Calculated properties

At the r2SCAN level, Ti6MnIr5 [Cmmm, No. 65] shows an EFG V_zz (Mn) of 0.68 ×10²¹ V/m², an EFG asymmetry parameter η at the Mn site of 0.15, a Mn quadrupolar coupling constant C_Q (absolute value) of 5.46 MHz and a highest Mn NQR frequency of 1.63 MHz. According to r2SCAN, Sc5Pt9Ge7 [P-6, No. 174] has a calculated bandgap energy of 0.00 eV. At the r2SCAN level, Pt14AuIn [Amm2, No. 38] shows a NN Pt–In separation of 2.77 angstrom, a closest Pt–Pt contact distance of 2.77 angstrom and a NN Au–In separation of 2.78 angstrom. According to r2SCAN, Bi3O2(PO4)2 [P-1] has an E_f of -1.81 eV per atom. According to r2SCAN, Lu2WO6 [C2/c, No. 15] has a spin-orbit-corrected cohesive energy E_coh of 6.92 eV per atom. At the r2SCAN with spin–orbit coupling level, AgPbCl3 [Cm, No. 8] shows an E_g (r2SCAN+SOC) of 2.34 eV. According to r2SCAN, V6C5 [P3112] has a partial DOS of V 3d states at E_F per eV and V atom of 0.88 and a partial DOS of C 2p states at E_F per eV and C atom of 0.054. According to r2SCAN, La8Cu2Au [C2/m] has a bare Drude plasma energy of 2.49 eV, a lowest unscreened intraband plasma energy over electric-field directions of 2.01 eV, a lowest plasmon excitation energy of 10.62 eV, a localized surface plasmon resonance quality factor −ε_1/ε_2 at 633 nm of 0.54, an opaque-surface solar absorptance α_sol of 33 % and a T_vis of a 10 nm film of 22 %.